Computed values

Formula; Case; Theory; Remark; Shortest O–Hf bond [angstrom]; max. O-Hf bond distance [angstrom]; Interatomic distance of the O-Ru bond (substrate to adsorbate) [angstrom]
hydroxylated monoclinic HfO2(-111), with 2.3 terminal OH and 2.3 bridging OH per nm²; "surface O atom (bonded to 2 Hf, and to Ru of the adsorbate; 0.7 Å below the adsorbate-free surface's top heavy atom) beside the adsorbed product of the step O-H* + RuCp2 → O-Ru(C5H5)* + CpH, coverage 0.76 per nm²"; r2SCAN+rVV10; the product may have lower forms; 2.04; 2.06; 2.10